Compound & Space group & Case & Theory & Remark & Result \\
\hline
CdZn2Te3 & Imm2 & (010) surface, 19.7 Å film & HISS & - & E_vac − E_VBM 6.0 eV \\
Ba3 Sr4 & I4/mmm & - & r2SCAN+D4 & - & electronic density of states near the Fermi level (within about 0.2 eV) 1.359 states/eV per atom \\
SrAg4Ge2 & Cmmm & (100) surface, 6.6 Å film & HISS & - & theoretical electronic band gap 0.0 eV \\
La2 Ni1 Y1 & P4mm & - & r2SCAN meta-GGA & - & mean atomic volume 29 Å³ per atom \\
Ag2 Pd5 Te1 & I4mm & - & r2SCAN meta-GGA & - & electronic density of states near the Fermi level (within about 0.4 eV) 0.422 states/eV per atom \\
Mg2 N3 Ta1 & Cmc2_1 & (100) surface plane, film 15.2 angstroms in thickness & TASK & - & theoretical electronic band gap 3.9 eV \\
As3 Cu4 Ge1 Sr2 & P-4m2 & neutral interstitial As, 30 atoms per supercell & DFT (PBEsol) & - & electronic density of states near the Fermi level (within about 0.4 eV) 0.339 states/eV per atom \\
AgCd2GaS4 & I-42m & (100) surface, 14.4 Å film & DFT (PBEsol) & - & CBM depth below vacuum 5.1 eV \\
Sr2In2Bi2As & C2/m & Pb substituting for Bi, 1 in 8 & r2SCAN meta-GGA & - & lattice parameter a 12.94 angstrom; b 4.333 angstrom; c 8.532 angstrom; average bond length at the dopant site (7 nearest neighbors) 3.388 angstrom; change in average atomic volume -0.166 % \\
Te3 Ti2 & C2/m & (100) surface plane, film 12.0 angstroms in thickness & r2SCAN+SOC & doubtful: it includes the strain energy of another functional's geometry & surface formation energy 0.1 J/m2 \\
Al8 In1 & I4/mmm & (100) surface plane, film 4.4 angstroms in thickness & DFT-LDA & - & electronic density of states near the Fermi level (within about 0.2 eV) 0.554 states/eV per atom \\
MnCoPt6 & P4/mmm & neutral Co-on-Pt antisite (next to 4 Co and 8 Pt), 32-atom cell & r2SCAN meta-GGA & not the ground state & mean radial displacement of the defect's first coordination shell (positive outward) -0.046 angstrom; maximum atomic displacement in the host lattice 0.050 angstrom \\
Cr3 Fe1 Nb2 & R-3m & Sc substituting for Nb, 1 in every 8 substituted & SOGGA & - & electronic density of states near the Fermi level (within about 0.4 eV) 1.208 states/eV per atom; DOS spin polarization near EF 10.54 %; total spin magnetic moment of the cell 6.64 μB; largest local magnetic moment (spin contribution) 1.429 μB \\
ordered W0.1Mo0.9 & P4/mmm & (110) surface plane, film 6.6 angstroms in thickness & HSE06 hybrid DFT & - & theoretical electronic band gap 0.0 eV \\
Pb1 Se5 Sn4 & C2/m & (100) surface plane, film 6.1 angstroms in thickness & SG4 & doubtful: the cells may differ in a second way, such as a distortion that only some of them made, so their differences needn't come from the stated change & CBM depth below vacuum 4.1 eV \\
Sc8P2TeSeS4 & C2/m & - & PET-MAD-S 1.6 (machine-learned potential) & - & heat of formation -1.9 eV atom⁻¹ \\